Simulation summary

Calculations on Sb(Se) in a sheet of NbWS3Se (1/6 substitution) with r²SCAN+SOC yield a density of states within about 0.4 eV of the Fermi level of 0.403 states/eV per atom.
With BEEF-vdW, we obtain for Ta substituting for Zr in YZr3N4 (space group Pm-3m) (1 in 12) a density of states within about 0.4 eV of the Fermi level of 0.320 states/eV per atom.
Calculations on Cd(Ru) (site 2 of 2) in Ru2Si (space group Pnma, #62) (1/16 substitution) with DFT-HSE06 yield a density of states within about 0.4 eV of the Fermi level of 0.448 states/eV per atom.
With DFT-r2SCAN, we obtain for a freestanding sheet of Hf2Zr2S5Te3 a density of states within about 0.4 eV of the Fermi level of 0.140 states/eV per atom.
With AM05, we obtain for V(Ca)^{0} in Ca2Pt3PdGe4 (space group P-4m2, #115) (30 atoms per supercell) a density of states within about 0.4 eV of the Fermi level of 0.492 states/eV per atom.
With DFT-PBEsol, we obtain for V(Pd)^{0} in Y7Pd2Se2 (space group Imm2, #44) (33 atoms per supercell) a density of states within about 0.4 eV of the Fermi level of 0.983 states/eV per atom.
Calculations on MgPtPdAg (space group Pmmm, #47) with rev-vdW-DF2 yield a density of states within about 0.4 eV of the Fermi level of 0.420 states/eV per atom.
With DFT-r2SCAN, we obtain for a neutral F vacancy in ScVF6 (space group Fm-3m) (32-atom cell) (remark: doubtful: the run may have ended in a false, metastable or unconverged electronic or spin state) a density of states within about 0.4 eV of the Fermi level of 0.239 states/eV per atom and a spin polarisation near the Fermi level of 100 %.
With DFT-PBEsol, we obtain for V(Al)^{0} (site 1 of 2) in MnFeAl2 (space group I-4m2, #119) (36 atoms per supercell) a density of states within about 0.4 eV of the Fermi level of 0.756 states/eV per atom, a spin polarisation near the Fermi level of -32.23 %, a net spin moment of the cell of 42.17 μB and a largest spin moment on one atom of 2.723 μB.
Calculations on MnFe3Pt (space group Fmm2, #42) with DFT-r2SCAN (remark: doubtful: the cells may differ in a second way, such as a distortion that only some of them made, so their differences needn't come from the stated change) yield a density of states within about 0.4 eV of the Fermi level of 0.543 states/eV per atom, a spin polarisation near the Fermi level of -24.39 % and a largest spin moment on one atom of 3.498 μB.
Calculations on Sc4CSe3 (space group Cmmm, #65) with DFT-PBEsol yield a density of states within about 0.4 eV of the Fermi level of 0.354 states/eV per atom, a shear modulus (Hill average) of 67.67 GPa, a Young's modulus (Hill average) of 166.2 GPa, a Poisson's ratio (Hill average) of 0.228, a longitudinal speed of sound in a polycrystal of 6.206 km/s and a transverse speed of sound in a polycrystal of 3.683 km/s.
With DFT-PBEsol, we obtain for Hf(Pd)^{0} in MgHf3Pd4 (space group P4/mmm, #123) (32 atoms per supercell) a density of states within about 0.4 eV of the Fermi level of 0.831 states/eV per atom.
Calculations on Mg3ZrIr4 (space group P4/mmm) with DFT-HSE06 yield a density of states within about 0.4 eV of the Fermi level of 0.283 states/eV per atom.
With WC, we obtain for ordered Mn3Al0.5Ga0.5 (space group P4/mmm, #123) a density of states within about 0.4 eV of the Fermi level of 1.333 states/eV per atom, a spin polarisation near the Fermi level of 15.65 % and a largest spin moment on one atom of 0.985 μB.
Calculations on a neutral Cu interstitial in NbWS2Se2 (space group Cm) (24-atom cell) with rVV10 yield a density of states within about 0.4 eV of the Fermi level of 0.402 states/eV per atom.
With r²SCAN+SOC, we obtain for a neutral Zn vacancy (site 3 of 3) in ScAu4Zn3 (space group P4/mmm) (32-atom cell) a density of states within about 0.4 eV of the Fermi level of 0.359 states/eV per atom.
With DFT-r2SCAN, we obtain for a neutral Si vacancy (site 2 of 2) in W2TiSi2C5 (space group P3m1) (40-atom cell) (remark: doubtful: the average over energy may be far from the value at the Fermi level itself, and can even change the other way) a density of states within about 0.4 eV of the Fermi level of 0.322 states/eV per atom.
With TM, we obtain for Al(Ti)^{0} in TiCo4Al3 (space group I4/mmm, #139) (32 atoms per supercell) a density of states within about 0.4 eV of the Fermi level of 0.454 states/eV per atom, a spin polarisation near the Fermi level of 51.04 %, a net spin moment of the cell of 4.456 μB and a largest spin moment on one atom of 0.401 μB.
With DFT-r2SCAN, we obtain for Cu4Zn3 (space group R-3, #148) a density of states within about 0.4 eV of the Fermi level of 0.266 states/eV per atom.
Calculations on Ag(Cu)^{0} in L12 AgCu3 (space group Pm-3m, #221) (32 atoms per supercell) with DFT-r2SCAN yield a density of states within about 0.4 eV of the Fermi level of 0.291 states/eV per atom.
With SCAN+rVV10, we obtain for Ce(Ta) in anti-CdI2-type Ta2C (1/18 substitution) a density of states within about 0.4 eV of the Fermi level of 0.394 states/eV per atom.
Calculations on P(N) in Sc2TiSnN (space group P4/mmm, #123) (1/6 substitution) with HSE12 yield a density of states within about 0.4 eV of the Fermi level of 0.520 states/eV per atom.
Calculations on Re(W) in WMo2Cr (space group P4mm, #99) (1/8 substitution) with SCAN+rVV10 yield a density of states within about 0.4 eV of the Fermi level of 0.604 states/eV per atom.
Calculations on Rh(Ni) in rhombohedral LaNiO3 (x_Rh = 12.5%) with DFT-r2SCAN yield a density of states within about 0.4 eV of the Fermi level of 0.208 states/eV per atom and a largest spin moment on one atom of 1.268 μB.
Calculations on Ir4Rh (space group R-3m, #166) with DFT-PBEsol yield a density of states within about 0.4 eV of the Fermi level of 1.013 states/eV per atom.
Calculations on As substituting for Si (4-fold site) in SrRuSi3 (space group I4mm) (1 in 27) with DFT-r2SCAN yield a density of states within about 0.4 eV of the Fermi level of 0.473 states/eV per atom.
Calculations on VTaC2 (space group P4mm, #99) with DFT-HSE06 yield a density of states within about 0.4 eV of the Fermi level of 0.339 states/eV per atom.
With DFT-HSE06, we obtain for MgIn5Se8 (space group I-4m2, #119) a density of states within about 0.4 eV of the Fermi level of 0.195 states/eV per atom.
With r²SCAN+SOC, we obtain for V(Al)^{0} (site 3 of 5) in Pt3NiCuAl7 (space group Amm2, #38) (24 atoms per supercell) a density of states within about 0.4 eV of the Fermi level of 0.500 states/eV per atom.
Calculations on V(Ba)^{0} (5-fold site) in Ba4Ag2Ga (space group R-3m, #166) (28 atoms per supercell) with HSE12 yield a density of states within about 0.4 eV of the Fermi level of 0.643 states/eV per atom.
Calculations on Hf4VC5 (space group R-3m) with r²SCAN+SOC yield a density of states within about 0.4 eV of the Fermi level of 0.250 states/eV per atom.
Calculations on Na2LiAu3 (space group P63/mmc, #194) with DFT-HSE06 yield a density of states within about 0.4 eV of the Fermi level of 0.219 states/eV per atom.